Simulation summary

- C23H12F3NO6Se4 [P-1]: HSE06+D3(BJ) theoretical band gap 1.81 eV